Within RPBE ΔSCF on r2SCAN+rVV10 geometries, a surface Pt atom (bonded to 9 Pt, and to C and Co of the adsorbate; 0.3 Å above the adsorbate-free surface's top heavy atom) beside the adsorbed product of the step CoCp(CO)2 → Co(C5H5)(CO)* + CO* on bare Pt(111) surface (coverage 0.94 × 10¹⁴ cm⁻²) (remark: its lab check passed, but had no case like this; not fully relaxed in its magnetic state; the product may have lower forms) is found to have a BE(Pt 4f7/2) relative to the Fermi edge with single-line experimental calibration of 71.54 eV and a Pt 4f7/2 chemical shift referenced to the substrate's own Pt 4f7/2 line of 0.48 eV.